Crystal	System	Functional	Remark	Result
SiO2(101) (α-cristobalite, 4.9 single silanols/nm²)	reaction Al-O-H* + SiCl4 → Al-O-SiCl3* + HCl (next cycle's ligand exchange; following O-H* + AlMe3 → O-AlMe2* + CH4 and then O-AlMe2* + H2O → O-AlMe(OH)* + CH4 and then O-AlMe(OH)* + H2O → O-Al(OH)2* + CH4; the grafted Al is bonded to one O and one OH of the surface), A_cell = 1.63 nm²	r²SCAN+rVV10	the starting surface has a lower form	E_HOMO − E_vac of the slab before the reaction step -7.54 eV; slab ε_LUMO referenced to the vacuum level (before reaction) -1.38 eV; vacuum-referenced highest occupied level of the reacted slab once any volatile product has desorbed -8.03 eV; vacuum-aligned lowest empty level of the slab after reaction and purge of any gaseous product -1.54 eV
pristine (0001) facet of α-Al2O3	etch step *AlBr + *O + HBr(g) → *AlBr-Br + *O-H (HBr splitting its H-Br bond; once the site has reacted with 1 HBr), A_cell = 1.37 nm²	r²SCAN+rVV10	-	E_HOMO − E_vac of the slab before reaction -6.95 eV; position of the slab's lowest empty level prior to reaction, with the vacuum level set to zero -1.95 eV
AlN(10-10), with one NH2 on each top Al and one H on each top N	reaction N-AlMeCl* + NH2 → N-AlMe(NH2)* + Cl (ligand's substitution by a radical; following N-H* + AlMe2Cl → N-AlMeCl* + CH4; the grafted Al is bonded to one N and one NH2 of the surface), 0.93 nm² cell	r²SCAN+rVV10	-	vacuum-referenced highest occupied level of the reacted slab once any volatile product has desorbed -5.33 eV; vacuum-aligned lowest empty level of the slab after reaction and purge of any gaseous product -1.18 eV; μ_after − μ_before for the surface in this step (per cell, outward component, without any gaseous product) 0.22 e Å
Si(100)-(2×1) with a monolayer of hydrogen (one H on every dimerized Si)	reaction Si-H* + Ti(OMe)4 → Si-Ti(OMe)3* + MeOH (ligand exchange on a hydrogen-ended surface), A_cell = 1.18 nm²	r²SCAN+rVV10	its k-points omit Γ, so the gap may be too wide	E_HOMO − E_vac of the slab before the reaction step -5.26 eV; slab ε_LUMO referenced to the vacuum level (before reaction) -3.56 eV; vacuum-referenced highest occupied level of the reacted slab once any volatile product has desorbed -4.54 eV